We ran DFT-r2SCAN on defect complex of an oxygen vacancy and an added fluorine atom near the a-Al₂O₃/a-InGaZnO₄ heterointerface (5.1 angstroms inside the Al₂O₃ (amorphous) from interface 2) (remark: one site in one model; includes a wider rearrangement of the stack; a lower structure may be missing; not checked against measurements) and found that its binding energy (positive if bound) relative to interstitial F 4.2 Å into the amorphous Al2O3 (Fermi level at the VBM of amorphous InGaZnO4) is 0.64 eV, its binding energy (positive if bound) relative to interstitial F 4.2 Å into the amorphous Al2O3 (Fermi level at mid-gap of amorphous InGaZnO4) is 0.64 eV and its binding energy (positive if bound) relative to interstitial F 4.2 Å into the amorphous Al2O3 (Fermi level at the CBM of amorphous InGaZnO4) is 0.64 eV.

When a gallium-for-silicon substitution (Ga_Si) in α-quartz silicon dioxide (ground-state structure at each charge state q) is calculated with DFT-HSE06 (remark: not checked against measurements), the change in formation energy at a hydrostatic volume change of -1.5% (charge -1, Fermi level at the valence band top) is 30 meV, the change in formation energy at a hydrostatic volume change of +1.5% (charge -1, Fermi level at the valence band top) is -31 meV, the change in formation energy at -2% biaxial strain in the (001) plane (charge -1, Fermi level at the valence band top) is 87 meV, the change in formation energy at +2% biaxial strain in the (001) plane (charge -1, Fermi level at the valence band top) is -97 meV, the change in formation energy at -1% strain under uniaxial stress along [100] in the most favourable orientation (charge -1, Fermi level at the valence band top) is 3 meV and the change in formation energy at +1% strain under uniaxial stress along [100] in the most favourable orientation (charge -1, Fermi level at the valence band top) is -43 meV.

When the reaction Co(tmeda)* → Co* + tmeda* on Co/Si-terminated CoSi(100) (tmeda: tetramethylethylenediamine) is calculated with r2SCAN+rVV10//rev-vdW-DF2 (remark: this method puts whole depositions too far uphill; the energy of spin polarization is rev-vdW-DF2's; the slab's lower magnetic state isn't used), the reaction energy (each species adsorbed separately) is 0.51 eV.

We ran RPBE on an N dangling bond (backed by two Si) near the interface of Si3N4 on the polar faces of Al0.25Ga0.75N (5.2 Å into the amorphous Si3N4 from interface 1, the metal face, (0001), of Al0.25Ga0.75N against Si3N4, total charge 0, reaction: N• + H2 → N-H + H) (remark: one path at one site in one model; not checked against measurements) and found that its energy of the initial state relative to the neutral dangling bond alone and H2 in the gas is 0.74 eV, its energy of the transition state relative to the neutral dangling bond alone and H2 in the gas is 1.29 eV, its energy of the final state relative to the neutral dangling bond alone and H2 in the gas is 0.74 eV and its reaction energy from separated reactants to separated products is 0.39 eV.

We ran r2SCAN+rVV10 on an isolated slab with 8 metal-atom layers built from bulk P21/c HfO₂ in the (110) orientation (adsorbate density 1 H₂O/38 Å² on each face) (remark: not checked against measurements) and found that its mean cation Bader charge in cation layer 1 (counted from the surface, mean of both faces) is 2.61 e, its mean cation Bader charge in cation layer 2 (counted from the surface, mean of both faces) is 2.65 e, its mean cation Bader charge in cation layer 3 (counted from the surface, mean of both faces) is 2.65 e and its mean cation Bader charge in cation layer 4 (counted from the surface, mean of both faces) is 2.65 e.

We ran rev-vdW-DF2 on the reaction Ir(CH2CHCHCH2)* → Ir* + CH2CHCHCH2* on Ir(111) and found that its Ir-C distance in the transition state (breaking bond) is 2.45 Å, its magnitude of the transition state's imaginary frequency (rigid slab) is 72 cm-1, its net Bader charge on the adsorbate in the transition state is -0.12 e and its zero-point correction to the forward barrier is -0.05 eV.

We ran ωB97M-V//ωB97X-D3(BJ) on gaseous NHMe (name: methylaminyl radical) and found that its adiabatic electron affinity is 0.39 eV.

We ran r2SCAN-D4//ωB97X-D3(BJ) on electron-impact cracking of CH₂SH gas to HSCH⁺ + H + 2e⁻ (parent molecule: sulfanylmethyl radical) (remark: not checked against measurements) and found that its thermochemical threshold energy at 0 K is 12.38 eV.

When O-site N in amorphous Ga-Zn mixed oxide ([Ga]:[Zn] = 1:1) (O site with d(O–Ga) = 1.80 Å and d(O–Zn) = 1.85, 1.96 Å in the defect-free cell) is calculated with DFT-r2SCAN (remark: a learned potential made the glass; not checked against measurements, and a related check on crystals missed; one site in one model), the transition level above valence band (+1/-1) is 0.84 eV.

When the reaction O-AlCl2* + H2O → O-AlCl(OH)* + HCl (co-reactant's ligand exchange; following O-H* + AlCl3 → O-AlCl2* + HCl; the grafted Al is bonded to one O and two OH of the surface) on hydroxylated (0001) surface of α-Al₂O₃ with a bridging OH density of 15.3 nm⁻² (cell cross-section 1.37 nm² parallel to the surface) is calculated with r2SCAN+rVV10 (remark: the saddle covers only part of the step), the Bader charge of the reacting Al atom at the transition state is 2.57 e, the Bader charge of the reacting Cl atom at the transition state is -0.77 e, the Bader charge of the reacting O atom at the transition state is -1.32 e and the Bader charge of the reacting H atom at the transition state is 0.61 e.

When an O atom (bonded to 1 In, 2 Ga and 1 Zn; 3.18 Å from the defect) at an O vacancy holding one H (charge -1; as H on metal; the missing O was bonded to 2 In and 1 Zn; nearest metals In at 2.0 Å, In at 2.1 Å, Zn at 2.4 Å, Ga at 2.8 Å and Ga at 2.9 Å) in InGaZnO₄ in the amorphous phase is calculated with DFT-r2SCAN (remark: not checked against measurements; a learned potential made the glass; metals trap two of the electrons, and in HSE06 such forms are almost never as stable as charge +1; without the cell's charged background, about 0.2 eV higher per unit of positive charge; with the core hole its sign may differ), the initial-state O 1s binding-energy shift (relative to its element's mean in the defect-free film) is 0.00 eV and the initial-state O 1s binding-energy shift (relative to the same atom without the defect) is -0.26 eV.

We ran ωB97X-D3(BJ) on the vapor-phase ligand metathesis of SiCl(CH₃)₃ with Si₂H₆ giving SiHCl(CH₃)₂ and CH₃SiH₂SiH₃ and found that its activation entropy at 298 K and 1 bar (from separated reactants, singlet path) is -169.4 J/(mol K) and its zero-point contribution to the activation enthalpy (from separated reactants, singlet path) is 9.3 kJ/mol.

When a C atom (bonded to 3 H and C) of intact adsorbed EtOH on pristine AlN(101̄0) (coverage 1.08 × 10¹⁴ cm⁻²) is calculated with r2SCAN+rVV10 (remark: at best metastable, as a reacted form is lower), the shortest bond length C-H is 1.09 Å, the longest bond length C-H is 1.10 Å, the bond length C-C is 1.51 Å and the height above the adsorbate-free surface's top heavy atom is 2.9 Å.

We ran DFT (LDA) on wurtzite ZnO co-doped with Li (16.7% of cation sites) and In (16.7% of cation sites) (stress-free, Zn₃₂Li₈In₈O₄₈ SQS supercell, one configuration) (remark: not checked against measurements) and found that its lattice constant a is 3.244 Å and its lattice constant c is 5.099 Å.

We ran scalar-relativistic Hartree-Fock on a free pair of neutral calcium and arsenic atoms (lowest state found, E(AB) − E(A) − E(B)) (remark: not checked against measurements) and found that its interaction energy (1.8 Å apart) is 7.096 eV, its interaction energy (2 Å apart) is 3.785 eV, its interaction energy (2.2 Å apart) is 1.830 eV and its interaction energy (2.4 Å apart) is 0.464 eV.

When gaseous Ru(CO)(PMe3) (name: carbonyl(trimethylphosphine)ruthenium) is calculated with ωB97M-V without VV10//ωB97X-D3(BJ) (remark: a ground state's spin is unsure), the dipole moment is 4.33 D.